Computed values

PBEsol predicts that YRhZn4 (F-43m) has a compression modulus of 124 GPa.
r2SCAN predicts that MgSc4Ag (P4/mmm) has a near-Fermi-level density of states (DOS, window half-width ≈ 0.2 eV) of 1.679 states/eV per atom.
r2SCAN predicts that Pt5Cu7 (P3m1) has a unit-cell parameter a of 2.688 Å and a c-axis lattice parameter of 25.56 Å.
HSE06 gives Ti3ZnO (Cmcm) a near-Fermi-level density of states (DOS, window half-width ≈ 0.4 eV) of 0.449 states/eV per atom.